formula; space group; system; theory; remark; result
amorphous TiO₂ surface with an OH density of 4.1 nm⁻²; -; "reaction [C6H6N]* + MoO2Cl2 → Cl* + [C6H6N]MoO2Cl at a full inhibitor layer of aniline (bound by aniline + OH* → C6H6N* + H2O; 2.7 per nm²), less one molecule per cell,, slab cell with a surface area of 1.46 nm²"; r2SCAN+rVV10; "not checked against measurements; one patch of a glass that a learned potential made"; energy change of reaction from isolated reactants to adsorbed products -1.29 eV
InGaZnO4; P2/m; Ga on Zn's site next to a vacancy of In, Ga and Zn ordered in rows, charge -1, spin 1/2, on the In site with 6 O at a mean 2.19 Å, about Cs symmetry, nucleus: In with 6 O at 2.15 to 2.21 Å, 3.83 Å from the atom with the most spin; hybrid DFT (HSE06); -; "quadrupolar coupling constant CQ of ¹¹⁵In 149 MHz; EFG asymmetry parameter η 0.75; net spin within the atom's Voronoi cell 0.000 electrons"
diamond cubic silicon; Fd-3m; Coᵢ–Al_Si, charge 0, spin 1, about C3v symmetry, nucleus: Si with 4 Si at 2.36 to 2.39 Å and 1 Co at 2.77 Å, 2.77 Å from the atom with the most spin, mean of 3 alike; hybrid DFT (HSE06); the isotropic part lacks core polarization; "²⁹Si HFC Axx (principal value of smallest magnitude) -8.66 MHz; middle principal silicon-29 HFC value by magnitude -9.70 MHz; silicon-29 hyperfine interaction along the principal axis of strongest coupling -11.2 MHz"
fcc Rh symmetric tilt Σ5 (310)/[001] GB with N solute; -; solute coverage of one atom per 0.91 nm²; DFT (r2SCAN); only its sign was checked against measurements; "free-surface minus interface segregation energy per solute atom (Rice-Wang, negative = embrittling), with the most stable site on either fracture surface -1.13 eV; Δ(2γ_int), solute at its most stable site on either fracture surface -0.20 J/m2"